First-principles data

Crystal; Space group; Case; Theory; Remark; Result
monoclinic In2AlGaP2Sb2; Cm; (010) biaxial strain, ε = -1.6%; r²SCAN; -; "total energy per atom referenced to zero strain 5.619 meV per atom; mean in-plane stress (negative in compression) -2.098 GPa"
rhombohedral Sn4GeSeTe4; R3m; -; HSE06; -; V/N 30.6 Å³ per atom
cubic Ni3Ag; Pm-3m; -; r²SCAN; -; V/N 12.1 Å³ per atom
cubic SrPdCu4; F-43m; -; LDA; -; calculated Eg 0.00 eV
tetragonal NaCuHgSnS4; I-4; -; HSE06; -; "calculated Eg (direct) 1.308 eV; hole effective mass mh* harmonically averaged over directions 0.559 m0"
hexagonal Na2AgAuTe2; P-6m2; -; v2-sregTM; -; DOS within ~0.2 eV of EF 0.027 states/eV per atom
NbRhSn; F-43m; +1.5% uniaxial strain along [111], other dimensions held; PET-MAD-S 1.6 (machine-learned potential); -; "total energy per atom referenced to zero strain 3.127 meV per atom; tension-positive uniaxial stress 3.339 GPa"
monoclinic BSH; P21/m; in the unit cell of BSF; rVV10; -; lowest Γ-point phonon frequency excluding acoustic modes (imaginary reported as negative) 73.97 cm⁻¹
trigonal GaAl2PSb2; P3m1; (0001) biaxial strain, ε = +2.4%; PBEsol; without LO-TO splitting; highest Γ-point phonon frequency 412 cm⁻¹
Sn3Se4; Pbam; on the lattice of Pb3Se4; r²SCAN; doubtful: it relaxed to a cell whose proportions differ from the given one's by over 8%; lowest Γ-point phonon frequency excluding acoustic modes (imaginary reported as negative) 17.33 cm⁻¹
orthorhombic Zr2CO; Pmma; -; PBEsol; -; bulk modulus 224 GPa
tetragonal NbRuPtAl; I-4m2; -; HSE06; -; "c33 400.5 GPa; c44 81.24 GPa; isotropic Poisson ratio (VRH) 0.341"
Ca2VO3; Immm; +1.6% uniaxial strain along [010]; HISS; -; "largest single-site spin moment (m_max) 2.461 μ_B; total energy per atom referenced to zero strain 2.428 meV per atom; tension-positive uniaxial stress 3.847 GPa"
trigonal Ti6O; P-31m; (11-20) biaxial strain, ε = +1%; HSE06; -; lowest Γ-point phonon frequency excluding acoustic modes (imaginary reported as negative) 171.1 cm⁻¹
trigonal Lu2Tl2SSe3; P3m1; -; PBEsol; -; ΘD (elastic) 202.0 K
trigonal CsYHgBr6; P312; -; LDA; doubtful: it relaxed to a cell whose proportions differ from the given one's by over 8%; formation energy from the elements -1.69 eV/atom